First-principles data

When the lanthanum manganese indium sulfide La3MnInS7 in P63, #173 is calculated with DFT (r2SCAN), the maximum spin moment within an atomic sphere is 4.26 μ_B, the average spin splitting in the highest 1 eV of occupied states is 0.012 eV, the avg. spin splitting (CBM to CBM + 1 eV) is 0.006 eV and the min E(other magnetic orders) − min E(altermagnetic orders) is 0.0 meV per magnetic atom.